Calculated properties

## Y2Au3AgGa4 (P-4m2), neutral Au-on-Y antisite, 30-atom cell, from the pure elements
PET-OMat-S (machine-learned potential) results
defect formation energy: 2.88 eV

## SrHfIr2Al(100) surface (#119), d_slab = 4.2 Å
DFT-r2SCAN results
electronic density of states near the Fermi level (within about 0.2 eV): 0.743 states/eV per atom

## C14 Laves phase Na2Ba, neutral N interstitial (N_{i}), supercell size: 36 atoms, chemical potential limit: Ba-rich
PET-OMAD-S (machine-learned potential) results
defect formation energy: -0.33 eV

## Ba8RhPtAg2 (#10), neutral Ba vacancy (VBa) (next to 2 Ag and 1 Rh), relative to the pure elements, supercell of 24 atoms
DFT-HSE06 results
remark: doubtful: it includes the strain energy of another functional's geometry
defect formation energy: 1.53 eV

## La4AuBr5 (#12), I-for-Br substitution (IBr) (site 2 of 3), substitution level 1/15
GAM results
remark: doubtful: it includes the strain energy of another functional's geometry
ΔE_sub: 0.48 eV

## Ga3N2P(100) surface (#44), d_slab = 5.1 Å
DFT-r2SCAN results
conduction band minimum below the vacuum level: 4.12 eV

## Ga8Te3Se5 (#6), Cl-for-Te substitution (ClTe) (site 1 of 3), substitution level 1/6
DFT (LDA) results
remark: doubtful
theoretical largest energy gap near the Fermi level: 0.238 eV

## Mg3Cd2Zn3O8 (P3m1), neutral Zn-on-Mg antisite (site 3 of 3), 48-atom cell
DFT-r2SCAN results
avg. 1NN radial relaxation around the defect (+ outward, − inward): 0.009 angstrom
largest displacement of a host atom: 0.010 angstrom